First-principles data

At the DFT (r2SCAN) level, cubic nickel disilicide (space group Fm-3m) (fluorite structure, uniaxial tension along [111], all other stress components relaxed) (remark: not checked against measurements; approximate; only a few wavevectors were tested) shows a σ_true at first loss of stability (by phonon softening) of 26.5 GPa and a nominal tensile strain at the onset of instability of 27.2 %. At the r2SCAN+rVV10 level, WS2 (space group P63/mmc) (2H polytype, in shear on (10-10) along [-12-10], other stresses relaxed) (remark: not checked against measurements; approximate; only a few wavevectors were tested) shows a Cauchy stress at the first lattice instability (elastic type) of 11.4 GPa and an engineering shear strain at which the crystal first becomes unstable of 13.9 %. According to DFT (r2SCAN), Ga2O3 (space group C2/m) (β-gallia-type structure, axes b < c < a, β = 104°, in uniaxial strain normal to (010), lateral lattice held) (remark: not checked against measurements; approximate; only a few wavevectors were tested) has a Cauchy stress at the first lattice instability (elastic type) of 17.9 GPa and a nominal tensile strain at the onset of instability of 6.1 %.